formula  case  theory  remark  result
amorphous SiO2 with 4.1 OH per nm²  reaction C5H13O3Si* + H* → C5H14O3Si at a full inhibitor layer of trimethoxy(propyl)silane (bound by Si(nPr)(OMe)3 + H* → SiC5H13O2* + CH4O; 2.8 per nm²), 1.45 nm² cell  r²SCAN+rVV10  one patch of a glass that a learned potential made; the slab has a lower form  Bader partial charge on the reacting Si atom in the transition-state structure 3.33 e; Bader partial charge on the reacting H atom in the transition-state structure 0.64 e
amorphous Si3N4 with 4.3 NH2 and 4.3 NH per nm²  reaction [C2F3O2]* + HfCl4 → Cl* + [C2F3O2]HfCl3 at a full inhibitor layer of CF3COOH (bound by CF3COOH + NH2* → C2O2F3* + NH3; 3.4 per nm²), 1.16 nm² cell  r²SCAN+rVV10  one patch of a glass that a learned potential made; the slab has a lower form  Bader partial charge on the reacting Si atom in the transition-state structure 3.08 e; Bader partial charge on the reacting O atom in the transition-state structure -1.31 e; Bader partial charge on the reacting Hf atom in the transition-state structure 2.47 e; Bader partial charge on the reacting Cl atom in the transition-state structure -0.70 e